Within r2SCAN meta-GGA, Zr2Co2Al [Cmmm] is found to have a states at the Fermi level of 0.49 per eV per atom.
Within r2SCAN meta-GGA, YPd2Sn4 [Pnma] is found to have a states at the Fermi level of 0.35 per eV per atom.
Within r2SCAN meta-GGA, triclinic YSc$_{3}$Hf [P$\bar{1}$] is found to have a states at the Fermi level of 0.96 per eV per atom.
Within r2SCAN meta-GGA, cubic ScFeNiAl [F$\bar{4}$3m] is found to have a states at the Fermi level of 0.54 per eV per atom.
Within r2SCAN meta-GGA, GdIrIn [P-62m] is found to have a states at the Fermi level of 0.65 per eV per atom.
Within r2SCAN+rVV10, La4GeAsN [Cmcm] is found to have a states at the Fermi level of 0.53 per eV per atom.
rhombohedral Pt$_{3}$Au$_{3}$Te$_{8}$ [R$\bar{3}$m] was studied in r2SCAN+rVV10, where its states at the Fermi level equals 0.45 per eV per atom.
orthorhombic Rb$_{3}$ZnSn$_{4}$ [Pmmn] was studied in r2SCAN meta-GGA, where its states at the Fermi level equals 0.36 per eV per atom.
Within r2SCAN meta-GGA, La8CuZn2 [C2/m] is found to have a states at the Fermi level of 0.94 per eV per atom.
Within r2SCAN meta-GGA, orthorhombic Sc$_{3}$Sb [Pmmn] is found to have a states at the Fermi level of 0.60 per eV per atom.
Within r2SCAN meta-GGA, tetragonal TmB2C2 [P4/mbm] is found to have a states at the Fermi level of 0.16 per eV per atom.
orthorhombic ScZr$_{3}$Co$_{2}$ [Pmc2$_{1}$] was studied in r2SCAN meta-GGA, where its states at the Fermi level equals 0.93 per eV per atom.
Within r2SCAN+rVV10, YAu2Te3 [C2/m] is found to have a states at the Fermi level of 0.40 per eV per atom.
Within r2SCAN meta-GGA, hexagonal CaPdPt$_{3}$B [P6/mmm] is found to have a states at the Fermi level of 0.40 per eV per atom.
orthorhombic CaMg$_{3}$Zn$_{4}$ [Pmma] was studied in r2SCAN meta-GGA, where its states at the Fermi level equals 0.41 per eV per atom.
Within r2SCAN meta-GGA, orthorhombic Yb$_{2}$Au [Pnma] is found to have a states at the Fermi level of 0.99 per eV per atom.
Within r2SCAN meta-GGA, tetragonal YSc$_{4}$Ru$_{5}$ [P4/mmm] is found to have a states at the Fermi level of 0.78 per eV per atom.
tetragonal Sc$_{12}$PdIn$_{3}$ [P4/mmm] was studied in r2SCAN meta-GGA, where its states at the Fermi level equals 0.80 per eV per atom.
orthorhombic BaZnGa$_{2}$Si [Imm2] was studied in r2SCAN meta-GGA, where its states at the Fermi level equals 0.20 per eV per atom.
triclinic SrPt$_{2}$O$_{4}$ [P$\bar{1}$] was studied in r2SCAN meta-GGA, where its states at the Fermi level equals 0.20 per eV per atom.
orthorhombic AcRu$_{2}$B$_{2}$ [Fddd] was studied in r2SCAN meta-GGA, where its states at the Fermi level equals 0.42 per eV per atom.
Within r2SCAN meta-GGA, tetragonal CeRuSi$_{3}$ [I4mm] is found to have a states at the Fermi level of 0.75 per eV per atom.
Ca5YAg6 [Cmmm] was studied in r2SCAN meta-GGA, where its states at the Fermi level equals 0.74 per eV per atom.
Within r2SCAN meta-GGA, Ti5Rh4Pt [P4/mmm] is found to have a states at the Fermi level of 0.79 per eV per atom.
Within r2SCAN meta-GGA, monoclinic MnCu$_{5}$Au$_{6}$ [P2/m] is found to have a states at the Fermi level of 0.30 per eV per atom.
Within r2SCAN meta-GGA, Rh4BeSi2 [P4/mmm] is found to have a states at the Fermi level of 0.28 per eV per atom.
Within r2SCAN meta-GGA, tetragonal Y$_{3}$Ag$_{2}$ [I4/mmm] is found to have a states at the Fermi level of 0.59 per eV per atom.
Within r2SCAN meta-GGA, TiNbSb [Pnma] is found to have a states at the Fermi level of 0.54 per eV per atom.
Within r2SCAN meta-GGA, Ba4Mg3Zn [Pmm2] is found to have a states at the Fermi level of 0.87 per eV per atom.
Within r2SCAN meta-GGA, rhombohedral SrY(BO$_{3}$)$_{2}$ [R$\bar{3}$] is found to have a states at the Fermi level of 0.56 per eV per atom.
tetragonal CrRh$_{4}$IrGa$_{2}$ [P4/mmm] was studied in r2SCAN meta-GGA, where its states at the Fermi level equals 0.52 per eV per atom.
monoclinic Y$_{6}$Si$_{2}$Se$_{3}$S [C2/m] was studied in r2SCAN meta-GGA, where its states at the Fermi level equals 0.29 per eV per atom.